DFT results

Crystal & System & Theory & Remark & Harmonic wavenumber [cm⁻¹] & Anharmonic wavenumber ν̃_anh (Morse approximation) [cm⁻¹] & Harmonic frequency of the deuterated isotopologue (D replacing H) [cm⁻¹] \\
\hline
clean Si(001)-2×1 & band of the Si-H stretch of SiH3 bonded to Sn (one mode per cell) at the reacting site after the step SiH4(g) → SiH3* + H* (at the two atoms of one dimer (bare Si and bare Sn)), 2.4 nm² cell & r2SCAN+rVV10 & the product may have lower forms & 2221 & 2144 & 1603 \\